First-principles data

HSE run on In2AlSbAs2 (space group Imm2) finished: computed direct gap Eg,dir = 0.602 eV
DFT-LDA run on Cs2PbCl2At2 (space group I4/mmm) finished: computed direct gap Eg,dir = 2.170 eV
HSE06+D3 run on C₉H₃Cl₂NO₂S (space group C2/c), at 4.5 GPa finished: computed direct gap Eg,dir = 3.633 eV
rSCAN run on BiAgRb₂F₆ (space group Fm-3m), in the Rb₂AgYF₆ lattice finished: computed direct gap Eg,dir = 3.653 eV